Computed values

the hexagonal WSe2(0001)/orthorhombic Ag2GeS3(010) heterointerface was studied in r2SCAN+rVV10 with HSE06 band edges, where its VBO (WSe2 − Ag2GeS3) equals 0.928 eV and its CBO (WSe2 − Ag2GeS3) equals 0.723 eV.

the monoclinic InTaO4(010)/trigonal Tm2O2S(01-11) heterointerface was studied in r2SCAN+rVV10 with HSE06 band edges (remark: 4f levels left out), where its VBO (InTaO4 − Tm2O2S) equals -2.12 eV and its CBO (InTaO4 − Tm2O2S) equals -0.892 eV.

Within r2SCAN+rVV10 with HSE06 band edges, C2/m Sb2AsS2(20-1) on Fm-3m NaCl(110) is found to have a VBO (Sb2AsS2 − NaCl) of 3.18 eV and a CBO (Sb2AsS2 − NaCl) of -2.90 eV.

Within r2SCAN+rVV10 with HSE06 band edges, the orthorhombic BiF3(010)/orthorhombic YBO3(100) heterointerface is found to have a VBO (BiF3 − YBO3) of -0.628 eV.

the defect chalcopyrite ZnAl2Se4(100)/cubic Ge(100) heterointerface was studied in r2SCAN+rVV10 with HSE06 band edges, where its VBO (ZnAl2Se4 − Ge) equals -1.66 eV and its CBO (ZnAl2Se4 − Ge) equals 0.899 eV.

Within r2SCAN+rVV10 with HSE06 band edges, the orthorhombic CsCuO(100)/rhombohedral InGaZnO4(11-20) heterointerface is found to have a VBO (CsCuO − InGaZnO4) of 2.00 eV and a CBO (CsCuO − InGaZnO4) of 1.20 eV.

the cubic BaZrO3(110)/tetragonal PbTiO3(100) heterointerface was studied in r2SCAN+rVV10 with HSE06 band edges, where its VBO (BaZrO3 − PbTiO3) equals -0.684 eV and its CBO (BaZrO3 − PbTiO3) equals 1.14 eV.

Within r2SCAN+rVV10 with HSE06 band edges, Pnma Mg2SiO4(010) on P2/c ScNbO4(010) is found to have a VBO (Mg2SiO4 − ScNbO4) of 0.170 eV and a CBO (Mg2SiO4 − ScNbO4) of 1.82 eV.